First-principles data

Rb4CuSb2Cl12 (C2/m)
functional: r2SCAN+rVV10
calculated Eg (with SOC): 0.00 eV
lab value: Rb4CuSb2Cl12 (phase not stated): band gap 0.9 eV

BaAu₂ZnIn (No. 119)
functional: r²SCAN
calculated Eg (with SOC): 0.00 eV

Sc2CoSb (P21/m)
functional: r²SCAN
calculated Eg (with SOC): 0.00 eV

Hf₂AgAu (No. 51)
functional: r²SCAN
calculated Eg (with SOC): 0.00 eV